DFT results

Q: What does revTPSS give for tetragonal Ti<sub>4</sub>CuAg intermetallic (P4/mmm, tetragonal)?
A: The formation energy is -0.09 eV atom⁻¹.

Q: What does DFT (r2SCAN) give for LaNiIr (Imma)?
A: The density is 12.26 g cm⁻³, the signed distance to the hull of all other phases (positive above) is 5 meV atom⁻¹, the cohesive energy (E<sub>coh</sub>) is 5.80 eV atom⁻¹ and the density of states at the Fermi energy is 0.67 per eV per atom.

Q: What does DFT (PBEsol) give for boron dissolved at low concentration in orthorhombic ordered Hf<sub>0.25</sub>Ti<sub>0.75</sub>N (Cmmm, orthorhombic)?
A: The solution energy of B on the N site is -0.16 eV, the N-site substitutional solution enthalpy of B at solute saturation is 0.94 eV and the volume change per B atom substituting for N is 3.2 Å^3.

Q: What does DFT (r2SCAN) give for rhombohedral Fe<sub>4</sub>RhGa<sub>2</sub> intermetallic (R-3m, rhombohedral)?
A: The largest atomic magnetic moment is 2.76 μB, the saturation magnetisation μ_0M_s is 0.00 T, the unsigned degree of spin polarisation at E<sub>F</sub> is 0.00 % and the ferromagnetic stabilization energy relative to the lowest competing magnetic order is -25 meV per magnetic atom.

Q: What does DFT (r2SCAN) give for orthorhombic Pu<sub>3</sub>Co intermetallic (Cmcm, orthorhombic)?
A: The mean E<sub>vac</sub> for a set of vacancies is 0.90 eV.

Q: What does DFT (r2SCAN) give for orthorhombic Hf<sub>2</sub>SnO<sub>5</sub> (hafnium tin oxide) (Pmmn, orthorhombic)?
A: The formation energy is -2.97 eV atom⁻¹.

Q: What does DFT-LDA give for L12 ScIn<sub>3</sub>?
A: The net spin moment is 0.00 μ_B/atom.

Q: What does r2SCAN0 give for Ca23ZnHf4O32 (Amm2)?
A: The formation energy is -3.29 eV atom⁻¹.

Q: What does r2SCAN+rVV10 give for monoclinic BaZrF<sub>6</sub> (barium hexafluorozirconate) (P2<sub>1</sub>/c, monoclinic)?
A: The elongation of the equilibrium morphology is 1.14, the flatness of the Wulff polyhedron is 1.1, the fractional area of the dominant set of symmetry-equivalent faces on the Wulff polyhedron is 28 %, the average surface energy of the equilibrium crystal shape is 0.553 J/m^2, the formation energy of a 5 nm nanoparticle is -4.159 eV atom⁻¹ and the sphericity of the Wulff shape is 0.94.

Q: What does DFT (r2SCAN) give for ZnRuO4 (Cmmm)?
A: The formation energy is -1.09 eV atom⁻¹.

Task: estimate the DFT (r2SCAN) result for interstitial He in Ta3GaC (Cmcm).
Answer: binding energy E<sub>b</sub> of one inserted He atom -4.34 eV, change in cell volume induced by one extra helium atom 4.3 Å^3 and change in total magnetic moment of the cell on adding one He atom 0.00 μB

Task: estimate the the study of a defect (r2SCAN, against HSE06's band edges) result for Sb on the Si site (SbSi) in monoclinic Cu2 S1 Si1 Te3 Zn1 (Cm, monoclinic).
Answer: E<sub>form</sub> (mid-gap Fermi level, growth conditions favoring the defect) 0.98 eV and mid-gap defect formation energy minimised over sites and allowed chemical potentials 0.98 eV

Q: What does DFT (r2SCAN) give for BaZnBe2O4 (P-62c)?
A: The elongation of the equilibrium morphology is 1, the flatness of the Wulff polyhedron is 1.18, the fractional area of the dominant set of symmetry-equivalent faces on the Wulff polyhedron is 56 %, the average surface energy of the equilibrium crystal shape is 0.94 J/m^2, the formation energy of a 5 nm nanoparticle is -2.486 eV atom⁻¹ and the sphericity of the Wulff shape is 0.93.

Q: What does DFT (r2SCAN) give for tetragonal LaNi<sub>4</sub>In<sub>6</sub> intermetallic (I-42m, tetragonal)?
A: The formation energy is -0.35 eV atom⁻¹.

Q: What does DFT (r2SCAN) give for an orthorhombic Cu2 S2 Sn1 Te1(110) slab (Cmc2<sub>1</sub>, orthorhombic)?
A: The E<sub>surf</sub> is 0.29 J/m^2.

Task: estimate the DFT (r2SCAN) result for hexagonal ordered Ba<sub>0.4</sub>Ca<sub>0.6</sub>AlSi (P-6m2, hexagonal).
Answer: lowest formation energy of an A<sub>B</sub> + B<sub>A</sub> antisite defect pair 0.47 eV